First-principles data

| compound | symmetry | case | functional | remark | result |
|---|---|---|---|---|---|
| InAl2PSb2 | P3m1 | neutral P vacancy, 54-atom cell, from the pure elements | GGA-PBEsol | - | ΔEf 1.5 eV |
| Nb1 Si6 Ta1 W1(100) surface | Fmm2 | 4.6 Å thick layer | r2SCAN+D3(BJ)-ATM+SOC | - | electron work function 4.3 eV |
| As3 Pd2 Sr3 | P2_1/m | neutral antisite As on the Pd sublattice, 32-site supercell, all Δμ = 0 relative to the elemental phases | OFR2 | doubtful: it includes the strain energy of another functional's geometry | ΔEf 0.9 eV |
| Ti2 Zn1 Zr3 | - | (110)-oriented film, thickness ≈ 9 Å, Mn substituted for the outermost Ti | r²SCAN | - | mean density of states in a window of roughly ±0.2 eV centred on EF 0.911 states/eV per atom |
| niobium tetratelluride | C2/c | Nb-site Pd, 1/6 substitution | HSE | doubtful: it includes the strain energy of another functional's geometry | ΔE_sub 2.1 eV |
| Al1 Ba1 Ga1 Te4 | - | (100)-oriented film, film thickness ~8 Å, plane indexed on the ordered lattice, Se replacing the outermost Te atoms | HSE | - | theoretical minimum direct energy gap 2.802 eV |
| Ga1 Ni2 Pt1(100) surface | I-4m2 | 7.5 Å thick layer | r²SCAN | - | mean nearest-neighbor separation 2.508 angstrom; z_max − z_min of the slab's atomic positions 5.741 angstrom; minimum atomic pair distance r_min 2.461 angstrom |
| Nb5 O1 Se1 | Cmmm | - | MVS | - | mean density of states in a window of roughly ±0.4 eV centred on EF 0.646 states/eV per atom |